First-principles data

crystal & case & theory & remark & surface deformation energy [eV] & deformation energy of the adsorbate [eV] & interaction energy of the deformed adsorbate and surface [eV] & dispersion component of the adsorption energy from the nonlocal correlation functional [eV] \\
\hline
HNMe2 adsorbed on hydroxylated α-Al2O3(1-102), with 4.1 terminal OH and 4.1 bridging OH per nm² & coverage 0.82 per nm², intact & r²SCAN+rVV10 & - & 0.65 & 0.12 & -2.41 & -0.35 \\
SiH2(NEt2)2 adsorbed on bare β-Si3N4(0001) & coverage 0.67 per nm², intact & r²SCAN+rVV10 & partly dissociated, with a bond stretched by over 18%; the surface is metastable, as it has a lower form; at best metastable, as a reacted form is lower in r2SCAN+rVV10 & 1.81 & 5.14 & -11.63 & -0.84 \\